DFT results

| Crystal | Symmetry | Functional | Result |
|---|---|---|---|
| Ba<sub>2</sub>CaAl<sub>2</sub>Sb<sub>4</sub> | #12 | r2SCAN+rVV10 shifted to the HSE06 gap | refractive index at 589 nm (nearly perpendicular to the ab plane) 3.43; refractive index at 589 nm (along b) 3.79; refractive index at 589 nm (at 7° from a) 3.89 |
| Sc<sub>6</sub>GaP<sub>2</sub>Se<sub>3</sub> | #12 | DFT-r2SCAN | unscreened plasma energy of free electrons 3.04 eV; least unscreened plasma energy over polarisations 2.64 eV; lowest plasmon 17.81 eV; sunlight absorbed by an opaque piece 58 %; daylight through a 10 nm film 47 %; width of hyperbolic range 0.00 eV |
| SrCa<sub>2</sub>ZnN | #123 | r2SCAN+rVV10 | interband ε2 (0.5 eV) 8.7; interband ε2 (0.75 eV) 30; interband ε2 (1 eV) 29; interband ε2 (1.25 eV) 13; interband ε2 (1.5 eV) 8.2; interband ε2 (2 eV) 4.5 |
| ZrRh<sub>4</sub>Zn<sub>2</sub>Si | #123 | DFT-r2SCAN | unscreened plasma energy of free electrons 3.36 eV; least unscreened plasma energy over polarisations 3.00 eV; lowest plasmon 17.55 eV; sunlight absorbed by an opaque piece 46 %; daylight through a 10 nm film 18 %; width of hyperbolic range 0.00 eV |